Simulation summary

Compound & System & Functional & Remark & A$_{iso}$(²⁵Mg) [MHz] & Anisotropic ²⁵Mg hyperfine coupling constant b (A∥ = a + 2b) [MHz] \\
\hline
MgO & Na-B pair (Na$_{\mathrm{Mg}}$–B$_{\mathrm{Mg}}$), charge -1, spin 1/2, about Cs symmetry, nucleus: Mg with 6 O at 2.05 to 2.13 Å and 1 B at 2.53 Å, 2.53 Å from the atom with the most spin, mean of 2 alike & PBEsol on HSE06 geometries & the isotropic part lacks core polarization & -7.40 & -0.11 \\